First-principles data

According to DFT (LDA), ordered Cs$_{0.5}$Rb$_{1.5}$Se$_{3}$ (Cm, #8) has an electron effective mass of 0.52 m₀.
At the LAK level, ordered Hf$_{0.5}$Ti$_{0.5}$O$_{2}$ (Pnc2, #30) (+2.4% (001) biaxial strain) (remark: doubtful) shows an electron effective mass of 2.12 m₀.
At the DFT-r2SCAN level, ordered Ga$_{0.75}$Al$_{0.25}$P$_{0.25}$As$_{0.75}$ (Cm, #8) (+2.4% (010) biaxial strain) shows an electron effective mass of 0.08 m₀.
At the DFT-r2SCAN level, Ga$_{3}$AlIn$_{2}$N$_{6}$ (P31m, #157) shows an electron effective mass of 0.16 m₀.
At the DFT-PBE level, BeAu$_{4}$O$_{6}$ (R$\bar{3}$m, #166) shows an electron effective mass of 1.10 m₀.
At the vdW-DF2 level, Si$_{2}$GeO$_{6}$ (C2, #5) shows an electron effective mass of 0.57 m₀.
At the DFT-PBEsol level, InAl$_{2}$As$_{2}$P (P3m1, #156) (remark: doubtful) shows an electron effective mass of 0.10 m₀.
According to PBE+D3(BJ), ordered MoS$_{0.25}$Se$_{1.25}$Te$_{0.5}$ (P3m1, #156) (+0.8% (0001) biaxial strain) (remark: doubtful: the gap is so narrow that the bands may be inverted) has an electron effective mass of 0.67 m₀.